First-principles data

a-SiO₂ (4.1 OH/nm²), reaction O-H* + HfCp2Me2 → O-Hf(C5H5)2Me* + CH4 (HfCp2Me2 = bis(cyclopentadienyl)dimethylhafnium) at a full inhibitor layer of acetic acid (bound by AcOH + OH* → C2H3O2* + H2O; 3.4 per nm²), less one molecule per cell,, surface cell area 1.45 nm², p = 10 Pa
functional: transition-state theory on r²SCAN+rVV10
remark: not checked against measurements; one patch of a glass that a learned potential made; the slab has a lower form; with estimated vibrations
Arrhenius activation energy at 250 °C, relative to the adsorbed state: 0.65 eV
log10 of the forward prefactor in s⁻¹ at 250 °C, with the adsorbed state as the initial state: 12.2
log10 of the rate constant from the adsorbed state in s⁻¹ at 250 °C: 5.9
log10 of the rate constant of the reverse reaction in s⁻¹ at 250 °C: -7.6
log10 of the reaction probability per surface collision at 250 °C: -5.5

NH₂/NH-terminated amorphous Si₃N₄ (4.3 NH₂/nm², 4.3 NH/nm²), reaction N-H* + Ru(EtCp)(NC4H4) → N-Ru(EtCp)* + pyrrole (Ru(EtCp)(NC4H4) = (ethylcyclopentadienyl)(pyrrolyl)ruthenium) at a full inhibitor layer of acetylacetone (enol) (bound by Hacac + NH2* → C5H7O2* + NH3; 3.4 per nm²), surface cell area 1.16 nm², p = 10 Pa
functional: transition-state theory on ωB97M-V//r²SCAN+rVV10
remark: not checked against measurements; from a constrained structure, not a true saddle; its edge-sharing tetrahedra may be unusually reactive; one patch of a glass that a learned potential made; the slab has a lower form; with estimated vibrations
Arrhenius activation energy at 250 °C, relative to the adsorbed state: 6.02 eV
log10 of the rate constant from the adsorbed state in s⁻¹ at 250 °C: -45.7
log10 of the reaction probability per surface collision at 250 °C: -56.7